Simulation summary

Ir on Zr's site in ZrO2 in P42/nmc (in the growth that favours it most, with chemical potentials relative to the elements of -0.66 eV for Ir and -8.96 eV for Zr) was studied in r2SCAN with HSE06 band edges (remark: an unsure finite-size correction; not checked against measurements), where its formation energy with Fermi level at valence band top (charge +7) equals -7.88 eV.
C on B's site in zinc-blende BP in F-43m (in the growth that favours it most, with chemical potentials relative to the elements of 0 eV for C and -0.96 eV for B) was studied in r2SCAN with HSE06 band edges (remark: not checked against measurements), where its formation energy with Fermi level at valence band top (charge +1) equals 0.32 eV, its formation energy with Fermi level at valence band top (charge 0) equals 2.21 eV and its formation energy with Fermi level in mid gap equals 1.30 eV.
An Alᵢ center in silicon-I (in the growth that favours it most, with chemical potentials relative to the elements of 0 eV for Al) was studied in r2SCAN with HSE06 band edges + a hydrogenic model with r2SCAN's band mass (remark: a lower state may be missing; not checked against measurements), where its formation energy with Fermi level at valence band top (charge 0) equals 3.33 eV.
Within r2SCAN with HSE06 band edges, Al on Pb's site in tetragonal PbTiO3 in P4mm (in the growth that favours it most, with chemical potentials relative to the elements of -4.23 eV for Al and 0 eV for Pb) (remark: not checked against measurements) is found to have a formation energy with Fermi level at valence band top (charge +1) of 0.10 eV, a formation energy with Fermi level at valence band top (charge 0) of 2.98 eV and a formation energy with Fermi level in mid gap of 1.63 eV.
An Y_Si center in α-silicon nitride (on the 6c site with 4 N neighbours at a mean 1.74 Å, in the growth that favours it most, with chemical potentials relative to the elements of -3.22 eV for Y and -1.6 eV for Si) was studied in r2SCAN with HSE06 band edges (remark: not converged with the cell's size; not checked against measurements), where its formation energy with Fermi level at valence band top (charge +2) equals 3.75 eV, its formation energy with Fermi level at valence band top (charge 0) equals 4.36 eV, its formation energy with Fermi level at valence band top (charge -1) equals 6.15 eV and its formation energy with Fermi level in mid gap equals 3.08 eV.
Within r2SCAN with HSE06 band edges + a polaron self-interaction correction, a Sc_Si center in low quartz (silica) (in the growth that favours it most, with chemical potentials relative to the elements of -8.22 eV for Sc and -6.86 eV for Si) (remark: not converged with the cell's size; not checked against measurements) is found to have a formation energy with Fermi level at valence band top (charge 0) of 3.12 eV.
Within r2SCAN+rVV10 with HSE06 band edges, a Liᵢ center in 2H-tungsten disulfide (in the growth that favours it most, with chemical potentials relative to the elements of -1.58 eV for Li) (remark: a lower state may be missing; not checked against measurements) is found to have a formation energy with Fermi level at valence band top (charge +1) of -0.09 eV and a formation energy with Fermi level in mid gap of 0.70 eV.
Within r2SCAN with HSE06 band edges, a Crᵢ center in B-tantalum pentoxide in C2/c (in the growth that favours it most, with chemical potentials relative to the elements of 0 eV for Cr) (remark: a lower state may be missing; an unsure finite-size correction; not checked against measurements) is found to have a formation energy with Fermi level at valence band top (charge +6) of -13.93 eV, a formation energy with Fermi level at valence band top (charge +5) of -13.31 eV and a formation energy with Fermi level at valence band top (charge +4) of -12.25 eV.
Within r2SCAN with HSE06 band edges, a Zn_Ge center in tetragonal GeSi₃ in P4̄m2 (an ordered alloy, in the growth that favours it most, with chemical potentials relative to the elements of 0 eV for Zn and 0 eV for Ge) (remark: not checked against measurements) is found to have a formation energy with Fermi level at valence band top (charge 0) of 2.30 eV, a formation energy with Fermi level at valence band top (charge -1) of 2.42 eV, a formation energy with Fermi level at valence band top (charge -2) of 2.88 eV and a formation energy with Fermi level in mid gap of 1.96 eV.
Within r2SCAN with HSE06 band edges + a hydrogenic model with r2SCAN's band mass, a Naᵢ center in wurtzite gallium nitride in P6₃mc (in the growth that favours it most, with chemical potentials relative to the elements of -0.15 eV for Na) (remark: a lower state may be missing; not checked against measurements) is found to have a formation energy with Fermi level at valence band top (charge 0) of 4.58 eV.
Within r2SCAN with HSE06 band edges + a polaron self-interaction correction, a Mg_Zr center in orthorhombic HfZrO₄ (HZO) in Cmmm (in the growth that favours it most, with chemical potentials relative to the elements of -4.85 eV for Mg and -9.04 eV for Zr) (remark: the host itself is unstable; the chemical potentials are unsure; not checked against measurements) is found to have a formation energy with Fermi level at valence band top (charge -1) of 4.15 eV.
A Ru_B center in h-boron nitride in P6₃/mmc (in the growth that favours it most, with chemical potentials relative to the elements of 0 eV for Ru and -1.77 eV for B) was studied in r2SCAN+rVV10 with HSE06 band edges (remark: not converged with the cell's size; not checked against measurements), where its formation energy with Fermi level at valence band top (charge +1) equals 3.90 eV, its formation energy with Fermi level at valence band top (charge 0) equals 5.92 eV, its formation energy with Fermi level at valence band top (charge -1) equals 9.23 eV, its formation energy with Fermi level at valence band top (charge -2) equals 14.40 eV and its formation energy with Fermi level in mid gap equals 5.92 eV.
Within r2SCAN+rVV10 with HSE06 band edges, a Ruᵢ center in monoclinic As₂Se₃ (arsenic triselenide) in C2/m (in the growth that favours it most, with chemical potentials relative to the elements of -1.42 eV for Ru) (remark: a lower state may be missing; the guest may have taken a host atom's site; not checked against measurements) is found to have a formation energy with Fermi level at valence band top (charge +3) of 1.07 eV.
Within r2SCAN with HSE06 band edges, Hf on Ga's site in beta-Ga2O3 in C2/m (on the 4i site with 6 O neighbours at a mean 2.00 Å, in the growth that favours it most, with chemical potentials relative to the elements of -4.68 eV for Hf and -0.17 eV for Ga) (remark: not checked against measurements) is found to have a formation energy with Fermi level at valence band top (charge +1) of -2.70 eV and a formation energy with Fermi level in mid gap of -0.60 eV.
Ir on Ti's site in anatase TiO2 in I41/amd (in the growth that favours it most, with chemical potentials relative to the elements of -0.66 eV for Ir and -7.8 eV for Ti) was studied in r2SCAN with HSE06 band edges (remark: an unsure finite-size correction; not checked against measurements), where its formation energy with Fermi level at valence band top (charge +5) equals -4.17 eV.
A C_Ge center in rutile germanium dioxide in P4₂/mnm (in the growth that favours it most, with chemical potentials relative to the elements of -1.89 eV for C and -3.25 eV for Ge) was studied in r2SCAN with HSE06 band edges (remark: an unsure finite-size correction; not checked against measurements), where its formation energy with Fermi level at valence band top (charge +4) equals 2.37 eV.